Compound; Symmetry; Functional; Unit-cell parameter a [Å]; Lattice constant c [Å]; expt.
chalcopyrite ZnGeAs2; I-42d; r2SCAN+D4; 5.652; 11.156; a = 5.67 Å (chalcopyrite, X-ray diffraction)
matlockite-type BaClF; P4/nmm; optB88-vdW; 4.383; 7.250; a = 4.39, c = 7.23 Å (E0_1 type)